With MS0, we obtain for the (001) surface of HfGeO4 [P21212] (11.0 Å film) (remark: doubtful: it includes the strain energy of another functional's geometry) a surface energy of 2.88 J/m2. Calculations on Pb substituting for Si in La2AlSi [Pmc21] (1 in 8) with r2SCAN yield a substitution energy of 0.26 eV. Calculations on tetragonal LaYPo2 [P4/mmm, no. 123] with r2SCAN+rVV10+SOC yield a volume of 33.9 Å³/atom. With PBEsol, we obtain for Br on the P site (BrP) in wurtzite gallium phosphide [P6_3mc, no. 186] (1 in every 18 substituted) a substitution energy of 2.03 eV.